Calculated properties

PBE0-D3(BJ) run on the gas-phase reaction P(NHtBu)3 → P(NH2)(NHtBu)2 + Me2C=CH2 (remark: not checked against measurements) finished: 298 K reaction enthalpy = 70.8 kJ mol⁻¹, reaction entropy ΔSr (298 K, 1 bar) = 208 J/(mol K)
ωB97M(2)//PBE0-D3(BJ) run on gas-phase reaction P(NEtMe)3 → P(NHMe)(NEtMe)2 + C2H4 (remark: not checked against measurements) finished: 298 K reaction enthalpy = 79.0 kJ mol⁻¹
ωB97M-V//PBE0-D3(BJ) run on gas-phase reaction Ga(NMe2)3 + HF → GaF(NMe2)2 + HNMe2 (remark: not checked against measurements) finished: 298 K reaction enthalpy = -61.5 kJ mol⁻¹, Gibbs free energy change of the reaction at 298 K and 1 bar = -74 kJ mol⁻¹, Gibbs free energy change of the reaction at 500 K and 1 bar = -83 kJ mol⁻¹, Gibbs free energy change of the reaction at 700 K and 1 bar = -91 kJ mol⁻¹
CCSD(T)//PBE0-D3(BJ) run on gas-phase reaction BCl2(OEt) → BHCl2 + MeCHO (remark: not checked against measurements) finished: 298 K reaction enthalpy = 200.0 kJ mol⁻¹